Calculated properties

triclinic Y4Zr3O12 [P1]; r2SCAN; stiffness matrix element C24: 12.3 GPa; stiffness matrix element C25: -11.1 GPa; stiffness matrix element C26: 4.2 GPa; stiffness matrix element C34: -1.3 GPa; stiffness matrix element C35: 12.2 GPa; stiffness matrix element C36: -10.0 GPa
monoclinic Ba2AuAs2 [C2/m]; r2SCAN+rVV10; reflectance (λ = 450 nm): 41 %; reflectance (λ = 550 nm): 39 %; reflectance (λ = 633 nm): 40 %; reflectance (λ = 650 nm): 40 %
monoclinic Na3NdEr2Se6 [C2/m]; r2SCAN+rVV10 shifted to the HSE06 gap (remark: 4f levels left out); direct absorption edge (α = 1 μm⁻¹): 3.49 eV; calculated offset of the absorption onset above the band gap: 0.89 eV; direct absorption edge (α = 10 μm⁻¹): 3.61 eV; direct absorption coefficient at 589 nm: 0.00 per μm; ideal PCE at 0.5 μm absorber thickness (direct transitions only): 1.2 %
monoclinic ScTi2TaN4 [P2/m]; r2SCAN; Drude plasma energy ħΩ_p: 6.62 eV; rms band velocity at the Fermi level: 6.71 ×10⁵ m/s; λ × ρ0: 7.87 ×10⁻¹⁶ Ω m²; plasma frequency along the direction where it is lowest: 6.18 eV; maximum Drude plasma frequency: 7.01 eV; resistivity × MFP along the best axis: 7.22 ×10⁻¹⁶ Ω m²
cubic Ba2AgBi [Fm-3m]; r2SCAN+rVV10; Ba 5p orbital occupancy per atom: 6.0; centroid of the occupied Ba 5p PDOS (E_VBM = 0): -14.22 eV; Ag 4d orbital occupancy per atom: 9.9; centroid of the occupied Ag 4d PDOS (E_VBM = 0): -4.53 eV; Bi 6s orbital occupancy per atom: 1.8; centroid of the occupied Bi 6s PDOS (E_VBM = 0): -10.20 eV
orthorhombic Mg8IrZn2 [Imm2]; r2SCAN; lightness (L*): 88; CIE a*: 1; b* coordinate in CIELAB colour space: 1; chroma (C*ab): 2
triclinic CsAgTeF6 [P1]; r2SCAN; electric field gradient (EFG) Vzz at tellurium nuclei: -33.9 ×10²¹ V/m²; ηQ(Te): 0.16
cubic HfPtCuZn [F-43m]; r2SCAN; K0: 168 GPa
triclinic C10H11NO3S [P-1]; r2SCAN+rVV10; N 2p orbital occupancy per atom: 3.9; centroid of the occupied N 2p PDOS (E_VBM = 0): -3.16 eV; S 3p orbital occupancy per atom: 1.7; centroid of the occupied S 3p PDOS (E_VBM = 0): -6.97 eV
orthorhombic Eu2Si [Pnma]; r2SCAN; silicon site moment: -0.21 Bohr magnetons
CuMg14CoO16 [Pmmm]; r2SCAN+U; energy offset ΔE to the next same-spin valence band: 0.61 eV
monoclinic BiAuF8 [P21/m]; r2SCAN+rVV10; dNN(Au–F): 1.88 angstrom; dNN(Bi–F): 2.21 angstrom
hexagonal HfTaB4 [P6/mmm]; r2SCAN; absolute value of the nuclear quadrupole coupling constant of tantalum: 385 MHz; highest NQR transition frequency for Ta: 82.6 MHz; electric field gradient (EFG) Vzz at boron nuclei: 0.00 ×10²¹ V/m²
Sc2RhGa3 [Fmmm]; r2SCAN; Sc 3d partial density of states at the Fermi level per eV per Sc atom: 0.62; Rh 4d partial density of states at the Fermi level per eV per Rh atom: 0.43; Ga 4s partial density of states at the Fermi level per eV per Ga atom: 0.011; Ga 4p partial density of states at the Fermi level per eV per Ga atom: 0.28
rhombohedral CeNdN2 [R-3m]; r2SCAN; reflectance (λ = 450 nm): 24 %; reflectance (λ = 550 nm): 23 %; reflectance (λ = 633 nm): 37 %; reflectance (λ = 650 nm): 37 %
C15 ScIr2 [Fd-3m]; r2SCAN; interband imaginary permittivity ε″ at 3 eV: 14; interband imaginary permittivity ε″ at 5 eV: 8.3
monoclinic Sr4Te2SeS [P2/m]; r2SCAN+rVV10; me* (12° from [10−1]): 0.39 mₑ; me* along b: 0.40 mₑ; me* (12° from [101]): 0.41 mₑ
orthorhombic Ag2BiSbSe4 [Imma]; r2SCAN shifted to the HSE06 gap; calculated offset of the absorption onset above the band gap: 0.84 eV; direct absorption edge (α = 10 μm⁻¹): 1.57 eV; direct absorption coefficient at 589 nm: 38 per μm; ideal PCE at 0.5 μm absorber thickness (direct transitions only): 9.8 %
beta-KBiSe2; r2SCAN+rVV10; K0: 38 GPa
orthorhombic Cu5Si [Cmmm]; r2SCAN; ρλ figure of merit along the worst transport axis: 8.89 ×10⁻¹⁶ Ω m²
AuGaI2Br2 [P1]; HSE06; calculated direct band gap: 3.44 eV; calculated E_gap with SO coupling: 3.26 eV; calculated minimum vertical band gap in the presence of SOC: 3.39 eV
monoclinic Sr5CrN5 [C2/m]; r2SCAN shifted to the HSE06 gap; calculated offset of the absorption onset above the band gap: 0.18 eV; direct absorption edge (α = 10 μm⁻¹): 0.80 eV; direct absorption coefficient at 589 nm: 17 per μm; ideal PCE at 0.5 μm absorber thickness (direct transitions only): 16.7 %
hexagonal LiSr2CuP2 [P-6m2]; r2SCAN; electron eff. mass (ab plane): 0.74 mₑ; electron mass parallel to the c-axis: 8.6 mₑ
BaMoO3 [Cm]; r2SCAN+U; dE_g/dP: -20.5 meV/GPa; calculated change in band gap per unit volumetric strain: 2.25 eV; calculated rate of change of the minimum vertical gap with the natural logarithm of volume: 1.90 eV; d(log moment)/d(log volume): 0.87; K: 110 GPa